First-principles data

formula; system; functional; remark; IR intensity per cell from the dynamic dipole normal to the surface [km/mol]
α-cristobalite SiO2(101) surface with 4.9 single silanol groups per nm²; "band of the rock of CH3 bonded to Si (mixed with the antisymmetric Si-C stretch of CH3 bonded to Si; the 2nd highest in wavenumber of 3 such; 2 modes per cell) at the reacting site before the step O-SiMe3* + ZnEt2 → O-ZnEt* + SiMe3Et (earlier: SiMe3(NMe2) binds at O-H and loses NMe2 as HNMe2), computational cell 1.6 nm² in area"; rev-vdW-DF2; not checked against measurements; 0.2